NbFeSb (F-43m), at 600 K | r2SCAN | median phonon MFP for thermal transport 24 nm | median velocity of the phonons responsible for heat conduction 3.1 km/s | median lifetime of heat-carrying phonons 6.9 ps
Ag3FeV2O8 (C2/c), at 300 K | r2SCAN+U | median phonon MFP for thermal transport 1.7 nm | median velocity of the phonons responsible for heat conduction 1.3 km/s | median lifetime of heat-carrying phonons 1.8 ps
tetragonal La2Zr2O5Se2 (I4/mmm), T/K = 300 | r2SCAN | median phonon MFP for thermal transport 41 nm | median velocity of the phonons responsible for heat conduction 2.7 km/s | median lifetime of heat-carrying phonons 12 ps
rhombohedral SrSiF (R-3m), T/K = 600 | r2SCAN | median phonon MFP for thermal transport 18 nm | median velocity of the phonons responsible for heat conduction 2.8 km/s | median lifetime of heat-carrying phonons 6.5 ps
trigonal Cs2PtC2 (P-3m1), T/K = 300 | r2SCAN | median phonon MFP for thermal transport 18 nm | median velocity of the phonons responsible for heat conduction 5.8 km/s | median lifetime of heat-carrying phonons 3.3 ps
L10 platinum manganese, T/K = 600 | r2SCAN | median phonon MFP for thermal transport 14 nm | median velocity of the phonons responsible for heat conduction 2.2 km/s | median lifetime of heat-carrying phonons 6.3 ps
trigonal Mg2Ni2Ta2O9 (P-3c1), T/K = 300 | r2SCAN+U | median phonon MFP for thermal transport 83 nm | median velocity of the phonons responsible for heat conduction 3.3 km/s | median lifetime of heat-carrying phonons 20 ps
hexagonal barium dibromide, T/K = 300 | r2SCAN+rVV10 | median phonon MFP for thermal transport 4.4 nm | median velocity of the phonons responsible for heat conduction 1.5 km/s | median lifetime of heat-carrying phonons 2.6 ps